WC gives Sr2ZnCuAs2 (P-6m2) a theoretical band gap of 0.00 eV.
GFN1-xTB (tight binding) gives Ga6P5Sb (P3m1) a bulk modulus of 67 GPa.
r²SCAN+D3(BJ)-ATM predicts that Ca2In4SO7 (R3m) has a formation energy of -2.11 eV/atom.
HSE06 hybrid DFT gives NaIBr2 (P63/mmc) a bulk modulus of 12 GPa.